{"compound": "C_Si–H complex near the interface between SiO2 and the polar faces of 4H-SiC", "system": "interface 2 (SiO2 on the carbon face, (000-1), of 4H-SiC), 1.4 Å into the 4H-SiC", "method": "HSE06", "remark": "one site in one model", "net spin moment (charge state +1) [μB]": 0.00}